Y-substituted wurtzite GaN (8.33% cation-site substitution), (0001) film at -1% biaxial strain, one quasi-random Ga44Y4N48 cell | r2SCAN+rVV10 | mean Born effective charge of Ga (perpendicular to c) 2.64 e | mean Born effective charge of Ga (along c) 2.78 e | mean Born effective charge of Y (perpendicular to c) 3.24 e | mean Born effective charge of Y (along c) 3.44 e | mean Born effective charge of N (perpendicular to c) -2.69 e | mean Born effective charge of N (along c) -2.83 e
antipolar orthorhombic (Pbca) ZrO2 with Sn on 6.25% of the cation sites, stress-free, one quasi-random Zr30Sn2O64 cell | r2SCAN+rVV10 | volume per cation site 33.58 Å³
Si(100)-(2×1), with one Br on each dimer atom, one impact of a neutral 15 eV Ar atom, incident along the normal, on a line that passes 0.93 Å from Br 2.1 Å above the top and 0.70 Å from Si at the top, slab at 0 K, depths below the host's highest atom, negative above it | r2SCAN molecular dynamics (remark: one trajectory, not a mean) | distance from the projectile to its nearest atom (at 51 fs) 2.93 Å | distance from the projectile to its nearest atom (at 63.3 fs) 2.80 Å | distance from the projectile to its nearest atom (at 76 fs) 2.60 Å | distance from the projectile to its nearest atom (at 90.4 fs) 2.29 Å | distance from the projectile to its nearest atom (at 123.4 fs) 3.38 Å | distance from the projectile to its nearest atom (at 138.4 fs) 4.10 Å
a 6-atom Au cluster on bare monoclinic HfO2(-111), lowest form found, unreacted with the surface | r2SCAN+rVV10 (remark: this method missed its lab check; rests on an intact structure that is metastable against reacting with the surface) | binding energy per atom against isolated adatoms (positive if bound) 1.27 eV | energy to detach one atom as an isolated adatom 2.02 eV | energy per atom relative to the bulk metal 1.06 eV | binding energy per atom against free atoms (positive if bound) 2.76 eV | energy to split into adsorbed clusters of 4 and 2 atoms 0.78 eV | energy to split into adsorbed clusters of 3 and 3 atoms 2.21 eV